Computed values

LAK on r2SCAN geometries run on a-InGaZnO4 (low density, 4.75 g/cc), In atom (bonded to 6 O; to 5 O without the defect; 2.81 Å from the defect) at interstitial H (charge +1; as a hydroxyl; nearest metals Zn at 2.4 Å, Ga at 2.5 Å, Ga at 2.6 Å, In at 2.8 Å and In at 3.0 Å) (remark: such values missed their lab check, which had only other elements; a learned potential made the glass; includes a lasting rearrangement of the glass) finished: ¹¹⁵In C_Q = 235 MHz